HSE06 on r2SCAN geometries run on amorphous InGaZnO4, Ga atom (bonded to 4 O; to 6 O without the defect; 2.35 Å from the defect) at an O vacancy holding one H (charge +1; as H on metal; the missing O was bonded to 3 In and 1 Ga; nearest metals In at 1.9 Å, In at 2.1 Å, Ga at 2.4 Å, In at 2.4 Å and Ga at 3.3 Å) (remark: such values missed their lab check; a learned potential made the glass; includes a lasting rearrangement of the glass) finished: quadrupole coupling C_Q of ⁷¹Ga = -16.7 MHz